Simulation summary

fluorite-type PtSn2 [Fm-3m], -2.4% biaxial strain in the (110) plane; optB88-vdW; density of states within about 0.2 eV of the Fermi level: 0.384 states/eV per atom; mean Fermi velocity: 8.460 10⁵ m/s; energy relative to the unstrained cell: 10.01 meV/atom; mean in-plane stress, positive in tension: -2.596 GPa
lanthanum oxybromide (LaOBr) [P4/nmm, No. 129], under 0.5 GPa; r²SCAN; change in volume: -1.522 %